Ti2NiAg (space group P4mm, #99); LDA; E_f -0.2 eV/atom
HgZnSi2Bi4 (space group I-4, #82); r²SCAN; E_f 0.2 eV/atom
WSi3C4 (space group Amm2, #38); rSCAN (remark: doubtful: it includes the strain energy of another functional's geometry); E_f 0.1 eV/atom
AlInGaBAs4 (space group Pm); AM05; E_f -0.1 eV/atom
InGaMgO4 (space group Imma, #74); PBEsol; E_f -2.0 eV/atom
Ni4MnCu3 (space group Fmm2, #42); PBEsol; E_f 0.0 eV/atom
BaSr3In4N4 (space group I4mm, #107); r²SCAN; E_f -0.6 eV/atom
Ti2Au2C (space group R-3m, #166); BLYP (remark: doubtful: it includes the strain energy of another functional's geometry); E_f -0.6 eV/atom
Cs2HgIBr3 (space group Immm, #71); mBEEF; E_f -1.4 eV/atom
ordered Ta2.5Nb0.5Si2 (space group P4/m, #83); r²SCAN; E_f -0.6 eV/atom
ordered Ge0.5Si0.5S2 (space group I-4, #82); PET-OMat-S (machine-learned potential); E_f -0.5 eV/atom
MoRh (space group P4/mmm); r²SCAN; E_f -0.2 eV/atom